First-principles data

BaSrTi2O6 (space group I4mm) was studied in MACE-MPA-0 (machine-learned potential) (remark: doubtful: the cell and its end members may not have kept one structure), where its energy of mixing from BaTiO3 and SrTiO3 in the P4mm structure equals 7.594 meV/atom.